Crystal	Case	Method	Remark	Result
β-phase Si3N4 (0001) surface with areal densities of 6.0 NH2/nm² and 6.0 NH/nm²	band of the Si-N stretch of NH2 bonded to Si (2 modes per cell) at the reacting site before the step N-HfCl(NH2)2* + NH3 → N-Hf(NH2)3* + HCl (earlier: HfCl4 binds at N-H and loses Cl as HCl, then NH3 replaces the grafted group's Cl with NH2, releasing HCl (twice)), cell area 1.5 nm²	r2SCAN+rVV10	such values missed their lab check in r2SCAN+rVV10; less sure, as it couples to atoms that were held	lowest harmonic frequency in the band 824 1/cm; max. harmonic freq. in the band 848 1/cm
clean Al(111) surface	band of the symmetric C-H stretch of CH3 bonded to N (2 modes per cell) at the reacting site before the step SiMe3* → SiMe2* + Me* (earlier: SiMe3(NMe2) dissociates at its bond to NMe2), cell area 1.1 nm²	r2SCAN+rVV10	such values missed their lab check in r2SCAN+rVV10	lowest harmonic frequency in the band 2965 1/cm; max. harmonic freq. in the band 2970 1/cm
H/Si(100)-(2×1) at 1 ML coverage (one H on each dimerized Si)	band of the antisymmetric deformation of CH3 bonded to C (mixed with the scissor of CH2 bonded to C and N; 15 modes per cell) at the reacting site after the step Si-H* + Hf(NEt2)4 → Si-Hf(NEt2)3* + HNEt2, cell area 1.2 nm²	r2SCAN+rVV10	the product may have lower forms	lowest harmonic frequency in the band 1446 1/cm; max. harmonic freq. in the band 1496 1/cm; harmonic frequency ω seen with the IR field perpendicular to the surface plane 1477 1/cm; harmonic frequency for in-plane polarization 1467 1/cm
bare β-Ga2O3(010)	band of the antisymmetric C-H stretch of CH3 bonded to N (the higher in wavenumber of 2 such; 2 modes per cell) at the reacting site after the step SiMe3(NMe2) → SiMe3* + NMe2*, 1.4 nm² cell	r2SCAN+rVV10	such values missed their lab check in r2SCAN+rVV10; the product may have lower forms	lowest harmonic frequency in the band 3131 1/cm; max. harmonic freq. in the band 3141 1/cm
α-cristobalite SiO2(101) surface with 4.9 single silanol groups per nm²	band of the O-H stretch of weakly hydrogen-bonded OH bonded to Si (the higher in wavenumber of 2 such; 2 modes per cell) at the reacting site after the step O-MoOCl3* + H → O-MoOCl2* + HCl (earlier: MoOCl4 binds at O-H and loses Cl as HCl), cell area 1.6 nm²	r2SCAN+rVV10	such values missed their lab check in r2SCAN+rVV10; the product may have lower forms	lowest harmonic frequency in the band 3737 1/cm; max. harmonic freq. in the band 3769 1/cm
bare monoclinic HfO2(-111)	band of the rock of CH3 bonded to Si (mixed with the antisymmetric Si-C stretch of CH3 bonded to Si; the 2nd highest in wavenumber of 3 such; 2 modes per cell) at the reacting site after the step SiMe3Cl → SiMe3* + Cl*, 1.3 nm² cell	r2SCAN+rVV10	such values missed their lab check in r2SCAN+rVV10; the product may have lower forms	lowest harmonic frequency in the band 737 1/cm; max. harmonic freq. in the band 767 1/cm
hydroxyl-terminated wurtzite-type ZnO(10-10) with 3.0 terminal and 3.0 bridged OH per nm² plus 3.0 coadsorbed H2O per nm²	band of the Zn-O stretch of OH2 bonded to Zn (mixed with the antisymmetric Zn-O stretch of OH bonded to three Zn; 4 modes per cell), cell area 1.3 nm²	r2SCAN+rVV10	such values missed their lab check in r2SCAN+rVV10	lowest harmonic frequency in the band 388 1/cm; max. harmonic freq. in the band 393 1/cm
Ge(111):H with one H on every atop site	band of the umbrella of CH3 bonded to N (mixed with the antisymmetric deformation of CH3 bonded to N; 6 modes per cell) at the reacting site after the step Ge-H* + Hf(NMe2)4 → Ge-Hf(NMe2)3* + HNMe2, cell area 1.2 nm²	r2SCAN+rVV10	the product may have lower forms	lowest harmonic frequency in the band 1419 1/cm; max. harmonic freq. in the band 1457 1/cm
clean W(110) surface	band of the antisymmetric deformation of CH3 bonded to N (the higher in wavenumber of 2 such; 2 modes per cell) at the reacting site after the step SiMe3(NMe2) → SiMe3* + NMe2*, cell area 1.1 nm²	r2SCAN+rVV10	such values missed their lab check in r2SCAN+rVV10; the product may have lower forms	lowest harmonic frequency in the band 1464 1/cm; max. harmonic freq. in the band 1476 1/cm
bare (0001) surface of α-Al2O3	band of the umbrella of CH3 bonded to Si (3 modes per cell) at the reacting site after the step SiMe3Cl → SiMe3* + Cl*, cell area 1.4 nm²	r2SCAN+rVV10	such values missed their lab check in r2SCAN+rVV10; other bonds also changed, which the equation doesn't show; the product may have lower forms	lowest harmonic frequency in the band 1253 1/cm; max. harmonic freq. in the band 1280 1/cm; harmonic frequency ω seen with the IR field perpendicular to the surface plane 1271 1/cm; harmonic frequency for in-plane polarization 1260 1/cm
a-InGaZnO4 with 6.9 surface OH sites per nm²	band of the O-H stretch of OH bonded to Ga (2 modes per cell) at the reacting site before the step O-H* + O-AlCl2* → (O)2AlCl* + HCl (earlier: AlCl3 monomer binds at O-H and loses Cl as HCl), cell area 1.2 nm²	r2SCAN+rVV10	such values missed their lab check in r2SCAN+rVV10; one small patch, and a learned potential made the glass; other bonds also changed, which the equation doesn't show	lowest harmonic frequency in the band 3803 1/cm; max. harmonic freq. in the band 3808 1/cm
clean Mo(110) surface	band of the symmetric stretch of H bonded to Mo and Si (mixed with the antisymmetric stretch of H bonded to Mo and Si; 2 modes per cell) at the reacting site before the step SiH3* → SiH2* + H* (earlier: SiH4 dissociates at its bond to H), cell area 1.1 nm²	r2SCAN+rVV10	such values missed their lab check in r2SCAN+rVV10	lowest harmonic frequency in the band 1509 1/cm; max. harmonic freq. in the band 1515 1/cm
clean Ir(111) surface	band of the bend of CH bonded to two C and Ir (the 5th highest in wavenumber of 5 such; 3 modes per cell) at the reacting site before the step C5H5* + H* → CpH (earlier: CpH dissociates at a bond to H), cell area 1.0 nm²	r2SCAN+rVV10	such values missed their lab check in r2SCAN+rVV10	lowest harmonic frequency in the band 839 1/cm; max. harmonic freq. in the band 862 1/cm
clean Ru(0001) surface	band of the C-H stretch of CH3 bonded to N (the lower in wavenumber of 2 such; 2 modes per cell) at the reacting site before the step SiMe3* → SiMe2* + Me* (earlier: SiMe3(NMe2) dissociates at its bond to NMe2), cell area 1.0 nm²	r2SCAN+rVV10	such values missed their lab check in r2SCAN+rVV10	lowest harmonic frequency in the band 2813 1/cm; max. harmonic freq. in the band 2819 1/cm
GaN(10-10), with one NH2 on each top Ga and one H on each top N	band of the Ga-N stretch of NH2 bonded to Ga (2 modes per cell) at the reacting site before the step N-H* + SiMe3(NMe2) → N-SiMe3* + HNMe2, 1.0 nm² cell	r2SCAN+rVV10	-	lowest harmonic frequency in the band 588 1/cm; max. harmonic freq. in the band 598 1/cm
pristine m-ZrO2(-111) surface	band of the rock of CH3 bonded to Si (the higher in wavenumber of 2 such; 3 modes per cell) at the reacting site after the step SiMe3(NMe2) → SiMe3* + NMe2*, cell area 1.3 nm²	r2SCAN+rVV10	such values missed their lab check in r2SCAN+rVV10; the product may have lower forms	lowest harmonic frequency in the band 826 1/cm; max. harmonic freq. in the band 851 1/cm; harmonic frequency ω seen with the IR field perpendicular to the surface plane 837 1/cm; harmonic frequency for in-plane polarization 846 1/cm
hydroxylated bixbyite Y2O3(111) surface with 3.1 bridging OH/nm²	band of the antisymmetric Si-C stretch of CH3 bonded to Si (mixed with the rock of CH3 bonded to Si; 2 modes per cell) at the reacting site after the step O-H* + SiMe3(NMe2) → O-SiMe3* + HNMe2, cell area 1.9 nm²	r2SCAN+rVV10	such values missed their lab check in r2SCAN+rVV10; the product may have lower forms	lowest harmonic frequency in the band 663 1/cm; max. harmonic freq. in the band 682 1/cm